compound & space group & case & functional & remark & result \\
\hline
GaSe & P6$_3$/mmc, hexagonal & (11$\bar{2}$0)-plane biaxial strain: +1% & LDA & - & N(E) within ~0.2 eV of E$_F$ 0.278 states/eV per atom; strain energy 1.645 meV/atom; mean in-plane normal stress in the tension-positive convention 1.510 GPa \\
Ni2Ge & P63/mmc & on the lattice of Pt2Ge & LAK & - & N(E) within ~0.2 eV of E$_F$ 0.640 states/eV per atom; DOS spin polarization near E$_F$ -28.83 %; largest local spin magnetic moment μ$_{spin}$ 0.701 μ_B \\
In4AlSbPAs5 & Cm & - & revTPSS & - & average volume per atom 28 Å³/atom \\
WMo$_2$S$_4$Se$_2$ & P3m1, trigonal & +1.5% strain applied along the [1$\bar{1}$00] axis & GFN1-xTB (tight binding) & doubtful: it relaxed to a cell whose proportions differ from the given one's by over 8% & average volume per atom 18 Å³/atom \\